## orthorhombic Sr3Mg4In4 (Immm)
r2SCAN results
occupation n_5s per In atom: 1.6
DOS-weighted average of E − EF over occupied In 5s states: -5.34 eV
occupation n_5p per In atom: 3.4
DOS-weighted average of E − EF over occupied In 5p states: -1.39 eV

## Li2DyTmSe4 (P2/m)
r2SCAN results
occupation n_5d per Dy atom: 1.9
occupation n_5d per Tm atom: 1.8
occupation n_4p per Se atom: 4.9
band center ε_4p − E_VBM of occupied Se states: -1.91 eV

## monoclinic C5H9N3 (P2_1/c)
r²SCAN+rVV10 results
occupation n_2p per C atom: 2.7
band center ε_2p − E_VBM of occupied C states: -5.76 eV
occupation n_1s per H atom: 0.7
band center ε_1s − E_VBM of occupied H states: -6.10 eV
occupation n_2p per N atom: 3.7
band center ε_2p − E_VBM of occupied N states: -4.40 eV

## orthorhombic C8H20N2O2Sn (Aea2)
r²SCAN+rVV10 results
occupation n_2p per N atom: 3.2
band center ε_2p − E_VBM of occupied N states: -5.17 eV
occupation n_1s per H atom: 0.7
band center ε_1s − E_VBM of occupied H states: -5.93 eV
occupation n_5s per Sn atom: 1.6
band center ε_5s − E_VBM of occupied Sn states: -3.96 eV

## orthorhombic Yb3Rh3Ga8 (Immm)
r2SCAN results
occupation n_4s per Ga atom: 1.0
DOS-weighted average of E − EF over occupied Ga 4s states: -6.86 eV
occupation n_4p per Ga atom: 2.1
DOS-weighted average of E − EF over occupied Ga 4p states: -3.28 eV

## monoclinic CsIrP4O12 (P2_1)
r2SCAN results
occupation n_2p per O atom: 4.8
band center ε_2p − E_VBM of occupied O states: -4.92 eV

## MnAgZn (P4/nmm)
r2SCAN results
occupation n_3d per Mn atom: 5.7
DOS-weighted average of E − EF over occupied Mn 3d states: -3.23 eV
occupation n_4d per Ag atom: 9.9
DOS-weighted average of E − EF over occupied Ag 4d states: -5.02 eV
occupation n_3d per Zn atom: 10
DOS-weighted average of E − EF over occupied Zn 3d states: -7.61 eV

## Heusler Pd2MnIn
r2SCAN results
occupation n_5p per In atom: 2.4
DOS-weighted average of E − EF over occupied In 5p states: -3.40 eV

## tetragonal MgPt6Sb (P4/mmm)
r2SCAN results
occupation n_5d per Pt atom: 9.1
DOS-weighted average of E − EF over occupied Pt 5d states: -3.40 eV
occupation n_5s per Sb atom: 1.7
DOS-weighted average of E − EF over occupied Sb 5s states: -10.19 eV
occupation n_5p per Sb atom: 3.0
DOS-weighted average of E − EF over occupied Sb 5p states: -5.92 eV

## L21 Ru2MnGe
r2SCAN results
occupation n_4p per Ge atom: 2.8
DOS-weighted average of E − EF over occupied Ge 4p states: -4.68 eV

## rhombohedral Y5BiSb4 (R-3m)
r²SCAN+rVV10 results
occupation n_4d per Y atom: 2.0
occupation n_6s per Bi atom: 1.6
DOS-weighted average of E − EF over occupied Bi 6s states: -10.73 eV
occupation n_6p per Bi atom: 3.9
DOS-weighted average of E − EF over occupied Bi 6p states: -2.13 eV
occupation n_5s per Sb atom: 1.5

## tetragonal TlY(AsO4)2 (I-4m2)
r2SCAN results
occupation n_4s per As atom: 0.5
band center ε_4s − E_VBM of occupied As states: -7.88 eV
occupation n_4p per As atom: 1.2
band center ε_4p − E_VBM of occupied As states: -4.19 eV
occupation n_2p per O atom: 4.9
band center ε_2p − E_VBM of occupied O states: -1.95 eV

## Ag2BiGeS4 (Pmn21)
r²SCAN+rVV10 results
occupation n_4d per Ag atom: 9.8
DOS-weighted average of E − EF over occupied Ag 4d states: -4.54 eV
occupation n_6s per Bi atom: 1.9
DOS-weighted average of E − EF over occupied Bi 6s states: -11.34 eV
occupation n_6p per Bi atom: 2.5
DOS-weighted average of E − EF over occupied Bi 6p states: -3.91 eV

## tetragonal TiWIr6 (P4/mmm)
r2SCAN results
occupation n_3d per Ti atom: 2.8
DOS-weighted average of E − EF over occupied Ti 3d states: -2.99 eV
occupation n_5d per W atom: 4.8
DOS-weighted average of E − EF over occupied W 5d states: -4.12 eV
occupation n_5d per Ir atom: 7.9
DOS-weighted average of E − EF over occupied Ir 5d states: -3.75 eV

## cubic Ba2RhSbO6 (Fm-3m)
r2SCAN results
occupation n_5p per Sb atom: 1.1
DOS-weighted average of E − EF over occupied Sb 5p states: -5.99 eV
occupation n_2p per O atom: 5.2
DOS-weighted average of E − EF over occupied O 2p states: -3.24 eV

## trigonal SrSnGe (P3m1)
r2SCAN results
occupation n_5s per Sn atom: 1.5
DOS-weighted average of E − EF over occupied Sn 5s states: -7.96 eV
occupation n_5p per Sn atom: 2.9
DOS-weighted average of E − EF over occupied Sn 5p states: -3.25 eV
occupation n_4s per Ge atom: 1.5
DOS-weighted average of E − EF over occupied Ge 4s states: -9.07 eV